DFT results

With DFT (r2SCAN), we obtain for Sr2Pd4ZnSb3 [P-4m2, No. 115] an unscreened plasma energy of the conduction electrons of 4.22 eV, a smallest eigenvalue of the unscreened plasma frequency tensor of 3.25 eV, a lowest plasmon energy of 12.25 eV, a plasmonic quality factor −ε1/ε2 at 633 nm of 0.46, an αs (opaque sample) of 42 % and a daylight transmission at 10 nm thickness of 45 %. With r²SCAN+rVV10, we obtain for Ba2CaPd4Bi3 [P-4m2, No. 115] an unscreened plasma energy of the conduction electrons of 3.05 eV, a smallest eigenvalue of the unscreened plasma frequency tensor of 2.17 eV, a lowest plasmon energy of 11.02 eV, an αs (opaque sample) of 52 %, a daylight transmission at 10 nm thickness of 42 % and a hyperbolic window width of 0.00 eV.